DFT results

r2SCAN+rVV10 predicts that SiH3(NMe2) adsorbed on bare Ta(110) (coverage 0.81 per nm², intact) (remark: at best metastable, as a reacted form is lower in r2SCAN+rVV10) has a shortest bond from adsorbate Si to surface Ta of 2.63 Å, a shortest bond from adsorbate N to surface Ta of 2.26 Å, a shortest bond from adsorbate H to surface Ta of 1.89 Å, a largest change in Si-H bond length on adsorption of 0.214 Å, a largest change in Si-N bond length on adsorption of 0.156 Å and a largest change in C-N bond length on adsorption of 0.032 Å.